DFT results

Compound  Symmetry  Method  Theoretical Eg (direct) [eV]
LaO4ScZn  I4mm, no. 107  WC  1.514